Crystal, Space group, Case, Theory, Remark, Result
Cd₃ZnSeTe₃, R3m, -, PET-OMAD-S (machine-learned potential), -, G_VRH 15.54 GPa; VRH-averaged elastic modulus E 41.75 GPa; elastic tensor component C11 67.90 GPa; elastic tensor component C12 32.79 GPa; elastic tensor component C13 30.05 GPa; elastic tensor component C33 78.22 GPa
Ti2TaSn, Ama2, -, MACE-MPA-0 (machine-learned potential), -, G_VRH 45.54 GPa; VRH-averaged elastic modulus E 122.3 GPa; Poisson's ratio (Hill) 0.343; polycrystalline longitudinal elastic wave velocity vl 4.584 km/s; aggregate shear-wave velocity VS 2.241 km/s; elastic-constant Debye temperature TD 285.4 K
ordered Sc₀.₅Al₀.₅N, P2/m, -, r2SCAN, -, G_VRH 168.1 GPa; VRH-averaged elastic modulus E 405.9 GPa; Poisson's ratio (Hill) 0.207; polycrystalline longitudinal elastic wave velocity vl 10.43 km/s; aggregate shear-wave velocity VS 6.340 km/s
ordered Mg₀.₇₅Hg₀.₂₅Te, Cmmm, -, SevenNet-l3i5 (machine-learned potential), -, G_VRH 13.74 GPa; VRH-averaged elastic modulus E 37.59 GPa; Poisson's ratio (Hill) 0.367; polycrystalline longitudinal elastic wave velocity vl 3.341 km/s; aggregate shear-wave velocity VS 1.529 km/s; elastic-constant Debye temperature TD 169.6 K
Y₃AlC, Pm3̄m, -, PBEsol, -, G_VRH 65.65 GPa; VRH-averaged elastic modulus E 155.9 GPa; elastic tensor component C11 178.8 GPa; elastic tensor component C12 35.32 GPa; elastic tensor component C44 61.88 GPa; Poisson's ratio (Hill) 0.188
Ta2TiN3, P-62c, -, PET-OMat-S (machine-learned potential), -, G_VRH 162.4 GPa; VRH-averaged elastic modulus E 406.3 GPa; elastic tensor component C11 466.5 GPa; elastic tensor component C12 186.5 GPa; elastic tensor component C13 140.9 GPa; elastic tensor component C33 581.3 GPa
ZrGa₂Ge, I4/mmm, -, PET-OMAD-S (machine-learned potential), -, G_VRH 58.47 GPa; VRH-averaged elastic modulus E 147.4 GPa; elastic tensor component C11 193.6 GPa; elastic tensor component C12 108.5 GPa; elastic tensor component C13 35.87 GPa; elastic tensor component C33 188.8 GPa
TaNi6Sn, P4/mmm, -, MACE-MPA-0 (machine-learned potential), -, G_VRH 92.57 GPa; VRH-averaged elastic modulus E 238.9 GPa; elastic tensor component C11 295.7 GPa; elastic tensor component C12 144.0 GPa; elastic tensor component C13 143.6 GPa; elastic tensor component C33 261.3 GPa
SnSiS₂Se₂, C2, -, PET-OMat-S (machine-learned potential), -, G_VRH 10.21 GPa; VRH-averaged elastic modulus E 25.94 GPa; Poisson's ratio (Hill) 0.270; polycrystalline longitudinal elastic wave velocity vl 3.039 km/s; aggregate shear-wave velocity VS 1.706 km/s; elastic-constant Debye temperature TD 183.8 K
YNbO₄, P2/c, -, PET-OMAD-S (machine-learned potential), -, G_VRH 66.96 GPa; VRH-averaged elastic modulus E 175.6 GPa; Poisson's ratio (Hill) 0.311; polycrystalline longitudinal elastic wave velocity vl 6.574 km/s; aggregate shear-wave velocity VS 3.442 km/s; elastic-constant Debye temperature TD 500.2 K
Al₂Ti₄O₁₁, P1̄, -, SevenNet-l3i5+D3(BJ) (machine-learned potential), -, G_VRH 16.11 GPa; VRH-averaged elastic modulus E 38.78 GPa; Poisson's ratio (Hill) 0.204
LiIrBiAsO6, R3, -, HSE06, -, G_VRH 49.55 GPa; VRH-averaged elastic modulus E 128.0 GPa; elastic tensor component C11 267.1 GPa; elastic tensor component C12 121.4 GPa; elastic tensor component C13 50.79 GPa; elastic tensor component C33 96.52 GPa
GdZnAsO, R3̄m, -, SevenNet-0 (machine-learned potential), -, G_VRH 28.15 GPa; VRH-averaged elastic modulus E 75.54 GPa; elastic tensor component C11 127.6 GPa; elastic tensor component C12 57.69 GPa; elastic tensor component C13 54.60 GPa; elastic tensor component C33 127.4 GPa
LaPt₂Si, R3̄m, -, PET-OMAD-S (machine-learned potential), -, G_VRH 27.37 GPa; VRH-averaged elastic modulus E 76.35 GPa; elastic tensor component C11 186.6 GPa; elastic tensor component C12 107.9 GPa; elastic tensor component C13 88.18 GPa; elastic tensor component C33 156.0 GPa
Ti3Cu, I4/mmm, -, EAM (force field), doubtful: it relaxed to a cell whose proportions differ from the given one's by over 8%, G_VRH 32.56 GPa; VRH-averaged elastic modulus E 88.36 GPa; elastic tensor component C11 118.8 GPa; elastic tensor component C12 97.52 GPa; elastic tensor component C13 93.14 GPa; elastic tensor component C33 121.0 GPa
InAl₂NAs₂, Immm, -, PET-OMAD-S (machine-learned potential), -, G_VRH 36.20 GPa; VRH-averaged elastic modulus E 96.80 GPa; Poisson's ratio (Hill) 0.337; polycrystalline longitudinal elastic wave velocity vl 5.033 km/s; aggregate shear-wave velocity VS 2.495 km/s; elastic-constant Debye temperature TD 332.0 K
ScPtPdZn, I4̄m2, -, PET-OMat-S (machine-learned potential), -, G_VRH 46.67 GPa; VRH-averaged elastic modulus E 125.5 GPa; elastic tensor component C11 167.9 GPa; elastic tensor component C12 107.0 GPa; elastic tensor component C13 122.4 GPa; elastic tensor component C33 175.3 GPa
SrCaNCl, P6₃mc, -, PET-MAD-S 1.6 (machine-learned potential), -, G_VRH 36.44 GPa; VRH-averaged elastic modulus E 89.55 GPa; elastic tensor component C11 110.5 GPa; elastic tensor component C12 33.41 GPa; elastic tensor component C13 24.00 GPa; elastic tensor component C33 111.8 GPa
Ta₄CuGa, I422, -, MACE-MPA-0 (machine-learned potential), -, G_VRH 57.10 GPa; VRH-averaged elastic modulus E 155.2 GPa; elastic tensor component C11 252.8 GPa; elastic tensor component C12 173.7 GPa; elastic tensor component C13 138.2 GPa; elastic tensor component C33 251.7 GPa
MgAgAs-type LuNiSb, -, at 2 GPa, PBEsol, -, G_VRH 71.00 GPa; VRH-averaged elastic modulus E 177.0 GPa; elastic tensor component C11 227.1 GPa; elastic tensor component C12 60.94 GPa; elastic tensor component C44 63.93 GPa
V₂MnFeRu₄, I4/mmm, -, PET-OMat-S (machine-learned potential), -, G_VRH 96.82 GPa; VRH-averaged elastic modulus E 253.5 GPa; elastic tensor component C11 307.6 GPa; elastic tensor component C12 161.8 GPa; elastic tensor component C13 184.2 GPa; elastic tensor component C33 317.9 GPa
Ba₂ZrSnO₆, Fm3̄m, -, PET-OMAD-S (machine-learned potential), -, G_VRH 89.78 GPa; VRH-averaged elastic modulus E 224.9 GPa; elastic tensor component C11 282.3 GPa; elastic tensor component C12 86.22 GPa; elastic tensor component C44 84.66 GPa; Poisson's ratio (Hill) 0.253
Na₂LaBiTe₂S₂, P2/m, -, PBEsol, -, G_VRH 19.46 GPa; VRH-averaged elastic modulus E 48.68 GPa; highest Γ-point phonon frequency of the simulation cell 217.8 cm^-1; Poisson's ratio (Hill) 0.251; polycrystalline longitudinal elastic wave velocity vl 3.390 km/s; aggregate shear-wave velocity VS 1.956 km/s
W2TiCr3, Amm2, -, MACE-MPA-0 (machine-learned potential), -, G_VRH 81.57 GPa; VRH-averaged elastic modulus E 220.4 GPa; Poisson's ratio (Hill) 0.351; polycrystalline longitudinal elastic wave velocity vl 5.585 km/s; aggregate shear-wave velocity VS 2.677 km/s; elastic-constant Debye temperature TD 372.8 K
D03 Mg₃La, -, -, PBEsol, -, G_VRH 27.61 GPa; VRH-averaged elastic modulus E 67.26 GPa; elastic tensor component C11 62.49 GPa; elastic tensor component C12 28.42 GPa; elastic tensor component C44 38.15 GPa; Poisson's ratio (Hill) 0.218
K₆Hg₃O, C2/m, -, SevenNet-l3i5 (machine-learned potential), -, G_VRH 4.28 GPa; VRH-averaged elastic modulus E 11.31 GPa; Poisson's ratio (Hill) 0.322; polycrystalline longitudinal elastic wave velocity vl 2.139 km/s; aggregate shear-wave velocity VS 1.097 km/s; elastic-constant Debye temperature TD 107.2 K
ZnHg₂SeTe₂, P3m1, -, Stillinger-Weber (force field), -, G_VRH 17.19 GPa; VRH-averaged elastic modulus E 46.10 GPa; elastic tensor component C11 75.08 GPa; elastic tensor component C12 37.57 GPa; elastic tensor component C13 34.01 GPa; elastic tensor component C33 73.41 GPa
Hf₃AgCu₂, P4/mmm, -, SevenNet-l3i5 (machine-learned potential), -, G_VRH 28.22 GPa; VRH-averaged elastic modulus E 78.58 GPa; elastic tensor component C11 145.9 GPa; elastic tensor component C12 98.88 GPa; elastic tensor component C13 117.2 GPa; elastic tensor component C33 140.3 GPa
Cs3RbN6I2, P4, -, PBEsol, -, G_VRH 8.47 GPa; VRH-averaged elastic modulus E 21.42 GPa; highest Γ-point phonon frequency of the simulation cell 2089 cm^-1; Rb₂N₃I–Cs₂N₃I mixing energy (P4/mbm endmembers as reference) 2.269 meV atom⁻¹; Poisson's ratio (Hill) 0.265; polycrystalline longitudinal elastic wave velocity vl 2.568 km/s
BaHfSbP, Cm, -, SevenNet-l3i5 (machine-learned potential), -, G_VRH 26.70 GPa; VRH-averaged elastic modulus E 68.92 GPa; highest Γ-point phonon frequency of the simulation cell 304.0 cm^-1; BaHfP₂–BaHfSb₂ mixing energy (R3̄m endmembers as reference) -14.46 meV atom⁻¹; Poisson's ratio (Hill) 0.291; polycrystalline longitudinal elastic wave velocity vl 3.649 km/s
MoNiGa, Imma, -, PET-OMat-S (machine-learned potential), -, G_VRH 103.3 GPa; VRH-averaged elastic modulus E 264.5 GPa; Poisson's ratio (Hill) 0.280; polycrystalline longitudinal elastic wave velocity vl 6.008 km/s; aggregate shear-wave velocity VS 3.322 km/s; elastic-constant Debye temperature TD 465.5 K
Ag2CdGeSe2Te2, Fmm2, -, MACE-MPA-0 (machine-learned potential), -, G_VRH 10.73 GPa; VRH-averaged elastic modulus E 29.35 GPa; Poisson's ratio (Hill) 0.368; polycrystalline longitudinal elastic wave velocity vl 3.038 km/s; aggregate shear-wave velocity VS 1.388 km/s; elastic-constant Debye temperature TD 149.3 K